compound & space group & theory & heat of formation [eV per atom] \\
\hline
PtAuWV & #47 & revTPSS & -0.02 \\
TlCs2PO4 & #44 & r²SCAN & -2.11 \\
PbInI2Br & #8 & r2SCAN+rVV10 & -0.93 \\
W2Ti & #227 & TPSS & 0.08 \\